{"formula": "Ti3ZnO", "sg": "Cmcm, No. 63", "xc": "DFT-r2SCAN", "a-axis plasma energy [eV]": 4.8, "plasma frequency along the b axis [eV]": 2.0, "plasma energy along the c axis [eV]": 2.6}
{"formula": "PbFCl-type NdSeF", "case": "at T = 300 K", "xc": "DFT-r2SCAN", "median mean free path of heat carriers [nm]": 16, "median group velocity of heat-carrying phonons [km s⁻¹]": 2.5, "κ-weighted median phonon relaxation time [ps]": 6.3}
{"formula": "Ca2CoPtO6", "sg": "P-1, No. 2", "xc": "r2SCAN+U", "remark": "has imaginary modes", "largest imaginary phonon frequency [cm⁻¹]": -122}
{"formula": "alpha-mercurous molybdate", "case": "at T = 300 K", "xc": "r2SCAN+rVV10", "frequency at which the normalised accumulated lattice thermal conductivity for 100 nm crystallites reaches 50% [cm⁻¹]": 39, "frequency at which the normalised accumulated lattice thermal conductivity for 100 nm crystallites reaches 90% [cm⁻¹]": 284}
{"formula": "GaAl3N4", "sg": "Pm, No. 6", "case": "n-type carriers", "xc": "r2SCAN with spin–orbit coupling", "Seebeck coefficient α for a doping density of 1e+18/cm³ at 300 K [μV/K]": -334, "Seebeck coefficient α for a doping density of 1e+19/cm³ at 300 K [μV/K]": -152, "Seebeck coefficient α for a doping density of 1e+20/cm³ at 300 K [μV/K]": -42}
{"formula": "SrZn2N2", "sg": "P-3m1", "xc": "r2SCAN with spin–orbit coupling", "remark": "The undoped crystal's own electrons and holes change the coefficient by 10 μV/K or more up to 10¹⁸ per cm³ at 900 K, and the second set's often at heavier doping and lower temperature too. Those values hang on the gap, and on giving electrons and holes the same relaxation time. r2SCAN usually makes a gap too narrow. HSE06 gives these bands a gap of 1.65 eV", "thermopower S (undoped, T = 600 K) [μV/K]": -545, "thermopower S (undoped, T = 900 K) [μV/K]": -353}
{"formula": "BaAg2SiSeS3", "sg": "P1", "xc": "DFT-r2SCAN", "remark": "signs depend on the cell's orientation", "d11 [pC/N]": 3.3, "d12 [pC/N]": -2.8, "d13 [pC/N]": 1.8, "d14 [pC/N]": 2.8, "d15 [pC/N]": -1.1, "d16 [pC/N]": 0.2}
{"formula": "RhSbS", "sg": "Pca21, No. 29", "case": "at T = 600 K", "xc": "DFT-r2SCAN", "κL [W/mK]": 8.9, "monoisotopic lattice thermal conductivity [W/mK]": 9.0, "κ_lat (grain size 100 nm) [W/mK]": 5.3, "lattice contribution to the thermal diffusivity [mm²/s]": 4.1, "ρc_v [MJ/(m³ K)]": 2.17, "anharmonic phonon linewidth as a percentage of phonon frequency (weighted by heat capacity)": 0.76}
{"formula": "In2AlF9", "sg": "P321", "case": "electrons", "xc": "HSE06 with spin–orbit coupling", "Seebeck coefficient α for a doping density of 1e+18/cm³ at 600 K [μV/K]": -498, "Seebeck coefficient α for a doping density of 1e+19/cm³ at 600 K [μV/K]": -302, "Seebeck coefficient α for a doping density of 1e+20/cm³ at 600 K [μV/K]": -127}
{"formula": "half-Heusler MnPdTe", "xc": "DFT-r2SCAN", "average volume per atom [Å³ per atom]": 21.0}
{"formula": "MnZrF6", "sg": "C2/m", "xc": "r2SCAN+U+rVV10", "remark": "has imaginary modes", "largest imaginary phonon frequency [cm⁻¹]": -23, "frequency of the highest phonon mode [cm⁻¹]": 669, "frequency of the uppermost LO branch as q → 0 [cm⁻¹]": 669}
{"formula": "In2BP3O12", "sg": "P63/m, No. 176", "case": "n-type carriers", "xc": "HSE06 with spin–orbit coupling", "Seebeck coefficient α for a doping density of 1e+18/cm³ at 600 K [μV/K]": -509, "Seebeck coefficient α for a doping density of 1e+19/cm³ at 600 K [μV/K]": -313, "Seebeck coefficient α for a doping density of 1e+20/cm³ at 600 K [μV/K]": -136}